Simulation summary

Crystal	System	Functional	Remark	Result
reaction TiH(N(CH3)2)2Cl* → Ti(N(CH3)2)2Cl* + H* on Al-terminated Al3Ti(110)	-	rev-vdW-DF2	this method missed its lab check	activation energy (Ea) relative to the adsorbed reactant state 0.79 eV
reaction Ru(tmm)* → Ru* + tmm* on Ru(10-15)	tmm: trimethylenemethane	r2SCAN+rVV10//rev-vdW-DF2	the same calculation in rev-vdW-DF2 missed its lab check; the saddle is mainly another motion than the bond's breaking	activation energy (Ea) relative to the adsorbed reactant state 0.42 eV
reaction SiH3N(CH3)2* → N(CH3)2* + SiH3* on Si/Ti-terminated C54-TiSi2(131) (axes a < b < c)	-	r2SCAN+rVV10//rev-vdW-DF2	the same calculation in rev-vdW-DF2 missed its lab check	activation energy (Ea) relative to the adsorbed reactant state 0.13 eV; TS energy vs. gas-phase reactant -1.81 eV
surface reaction CH2C(OH)CHCO_ads → CH2C(O)CHCO_ads + H_ads on single-crystal Rh(111)	-	optB88-vdW//rev-vdW-DF2	the same calculation in rev-vdW-DF2 missed its lab check	activation energy (Ea) relative to the adsorbed reactant state 0.61 eV; TS energy vs. gas-phase reactant -2.32 eV